compound; space group; functional; result
V5Ge2Si; No. 140; r2SCAN meta-GGA; "V 3d projected DOS at the Fermi level (states/eV per V atom) 0.65; Ge 4s projected DOS at the Fermi level (states/eV per Ge atom) 0.005; Ge 4p projected DOS at the Fermi level (states/eV per Ge atom) 0.074; Si 3p projected DOS at the Fermi level (states/eV per Si atom) 0.054"
Mg3PtIn; No. 12; r2SCAN meta-GGA; "Pt 5d projected DOS at the Fermi level (states/eV per Pt atom) 0.11; In 5s projected DOS at the Fermi level (states/eV per In atom) 0.047; In 5p projected DOS at the Fermi level (states/eV per In atom) 0.45"
Ti2Ir5AlB2; P4/mbm; r2SCAN meta-GGA; "Ti 3d projected DOS at the Fermi level (states/eV per Ti atom) 0.73; Ir 5d projected DOS at the Fermi level (states/eV per Ir atom) 0.42; Al 3p projected DOS at the Fermi level (states/eV per Al atom) 0.090; B 2p projected DOS at the Fermi level (states/eV per B atom) 0.069"
Mg3Pt2Al; No. 227; r2SCAN meta-GGA; "Pt 5d projected DOS at the Fermi level (states/eV per Pt atom) 0.24; Al 3p projected DOS at the Fermi level (states/eV per Al atom) 0.60"